With HSE06 (relaxed in HSE06), we obtain for a water molecule added to amorphous indium–gallium oxide (In:Ga = 2:1), either intact or as two hydroxyl groups (mean over sites at the edges of voids, EF at the conduction-band minimum, relative to water vapour) (remark: a learned potential made the glass; not checked against measurements, and a related check on crystals missed; without dispersion) an E_f at q = 0, two OH groups of -0.84 eV.

With rev-vdW-DF2, we obtain for COOH adsorbed on Ir(111) with a precoverage of 3.9 CO nm⁻² (cell cross-section 1.03 nm^2) (remark: this method missed its lab check on clean surfaces) an E_form (ref. H2O(g), CH4(g), H2(g)) of 1.20 eV and an E_ads − E_ads(clean surface), positive if weaker of 0.18 eV.

Calculations on Ta(cyclo[CCHCHCHCH]) adsorbed on Si-terminated TaSi2(10-12) precovered with 11.8 Si per nm² (cell cross-section 1.53 nm^2) with rev-vdW-DF2 (remark: this method missed its lab check on clean surfaces) yield a formation energy relative to Ta(s), CH4(g) and H2(g) of 3.98 eV and an E_ads − E_ads(clean surface), positive if weaker of -0.19 eV.

Calculations on CH3C(O)CHC(CH2)O adsorbed on Si-terminated IrSi(011) (axes b < a < c) precovered with 2.5 OH per nm² (cell cross-section 1.57 nm^2) with optB88-vdW//rev-vdW-DF2 (remark: the same calculation in rev-vdW-DF2 missed its lab check on clean surfaces) yield an E_form (ref. CH4(g), H2O(g), H2(g)) of 3.51 eV and an E_ads − E_ads(clean surface), positive if weaker of -0.03 eV.

Calculations on interstitial O2 in amorphous Ga-Zn-O (Ga:Zn = 2:1) (next to a void, where at charge 0 it settles as triplet-state O2, both O atoms lacking metal bonds, Fermi level at the bottom of the conduction band, O2 gas as the reference state) with HSE (remark: a learned potential made the glass; not checked against measurements, and a related check on crystals missed; without dispersion; one site in one model) yield a formation energy in charge state 0 of 0.81 eV, a formation energy in charge state -1 of -0.07 eV and a formation energy in charge state -2 of -1.29 eV.

Calculations on the H adatom on Al/Rh-terminated RhAl(110) at an initial Cl coverage of 5.9 nm⁻² (cell cross-section 1.01 nm^2) with rev-vdW-DF2 (remark: this method missed its lab check on clean surfaces) yield an energy of formation from H2(g) of -0.30 eV and an E_ads − E_ads(clean surface), positive if weaker of 0.19 eV.

With HISS, we obtain for interstitial H near the interface of amorphous Al2O3 on ZnO(11-20) (4.2 Å into the amorphous Al2O3 from interface 2, bonded to 1 O at charge +1, bonded to 1 Al at charge -1, Fermi level at the VBM of ZnO, against H2 molecules) (remark: one site in one model; includes a wider rearrangement of the stack; not converged with the cell's size; not checked against measurements) a defect formation energy in charge state +1 of -4.25 eV.

With rev-vdW-DF2, we obtain for CH2NCH2 adsorbed on Pt(111) (remark: this method missed its lab check) an E_form (ref. CH4(g), NH3(g), H2(g)) of 1.96 eV.